Calculated properties

[mBJ] AlB5N6 (R3), neutral N monovacancy (site 1 of 4), 48-atom cell: net spin moment of the cell = 1 μB, largest spin moment on one atom = 0.411 μB